formula	symmetry	system	theory	remark	formation enthalpy [eV atom⁻¹]	experimental value
Zr2SnBaO6	#25	-	PBE	-	-2.9	-
Pd2PbO3	#65	-	LDA	-	-0.7	-
AgMg	#166	-	SevenNet-l3i5 (machine-learned potential)	-	-0.1	AgMg (Pm-3m): formation enthalpy = -37 kJ/mol, or -0.19 eV/atom
Pb2ZrSnO6	Cm	-	r2SCAN	-	-2.2	-
ReWS2Te2	#187	-	PBE+D3(BJ)	-	-0.2	-
GeZrBi2Br2	-	2D slab	MS2	doubtful: it includes the strain energy of another functional's geometry	-0.3	-
Mg3CdZn2S6	P3m1	-	r2SCAN	doubtful: it includes the strain energy of another functional's geometry	-1.3	-
V2ZnLi2O7	#113	-	PBE+U	-	-2.3	-